First-principles data

Task: estimate the r2SCAN meta-GGA result for lanthanum in place of an tungsten atom in amorphous WSi$_2$ (avg. over sites) (remark: not checked against measurements; a learned potential made the glass; some hops differ from the host atom's; only 1 site gave a value; sites were chosen for an easy hop of the host's atom).
Answer: excess activation energy of vacancy-mediated hopping over W's own (hop barrier difference less vacancy binding) -2.72 eV